Simulation summary

* PbGe2 in I41/amd: PET-MAD-S 1.6 (machine-learned potential) (remark: without LO-TO splitting) maximum zone-center phonon frequency (no LO-TO splitting) 239 1/cm
* AgZn2GaTe4 in I-42m: optPBE-vdW volume per atom 31 Å^3/atom
* hcp Hf in P63/mmc, +1% biaxial strain in the (10-10) plane: HSE06 theoretical electronic band gap 0.0 eV; vs experiment: unstrained Hf (hcp, P63/mmc): band gap = 0 eV (a metal, no gap)
* TaAg2 in Cmcm: PBEsol enthalpy of formation 0.4 eV/atom
* BaCuAl2 in R-3m: PET-OMat-S (machine-learned potential) enthalpy of formation -0.2 eV/atom
* CoPt8 in I4/mmm: r2SCAN bulk modulus B_0 259 GPa
* ordered Sn0.5Ge0.5S0.75Se0.25 in Cm, +2% biaxial strain in the (001) plane, other dimensions held: PET-OMat-S (machine-learned potential) (remark: without LO-TO splitting) maximum zone-center phonon frequency (no LO-TO splitting) 237 1/cm
* MgPbC4N4S4 in I-4: PBEsol enthalpy of formation 0.0 eV/atom